First-principles data

Compound	Case	Theory	Remark	Result
F_O in amorphous In-Ga-Zn-O (In:Ga:Zn = 1:1:2)	originally fourfold-coordinated O site, 1.98 Å to Zn, 2.11 Å to In, 2.13 Å to Zn, 2.21 Å to In	r²SCAN	a learned potential made the glass; not checked against measurements; one site in one model	Fermi level, counted upwards from the conduction band minimum, at which the ion takes two electrons and parts into a neutral O vacancy and a distant ion (charge +1) 0.83 eV
amorphous oxide with a metal composition of In:Ga:Zn = 5:1:6	O atom (bonded to 4 Zn; 3.80 Å from the defect) at an O vacancy (charge +2; the missing O was bonded to 1 In, 1 Ga and 2 Zn; nearest metals Zn at 1.9 Å, Zn at 2.2 Å, Ga at 2.4 Å, In at 2.6 Å and Zn at 3.1 Å)	LAK on r²SCAN geometries	such values missed their lab check; a learned potential made the glass	quadrupole coupling C_Q of ¹⁷O 1.55 MHz